Ta2V3Ge (P63/mmc): calculated and measured properties

Lattice constant c: calculated: PBE 8.417 Å | expt.: 8.278 Å (C14 Laves, approximate composition)
Lattice constant a: calculated: PBE 4.995 Å | expt.: 5.048 Å (C14 Laves, approximate composition)